First-principles data

Formula & Theory & Remark & log10 k$_{HPL}$ at 100 °C (k in cm³/molecule/s) & log10 k$_{HPL}$ at 200 °C (k in cm³/molecule/s) & log10 k$_{HPL}$ at 300 °C (k in cm³/molecule/s) & log10 k$_{HPL}$ at 400 °C (k in cm³/molecule/s) \\
\hline
the gas-phase silylation HfF4 + SiH4 → Hf(SiH3)F3 + HF & transition-state theory with Eckart tunneling on PBE0-D3(BJ)//ωB97X-D3(BJ) & not checked against measurements & -38.0 & -32.4 & -28.8 & -26.2 \\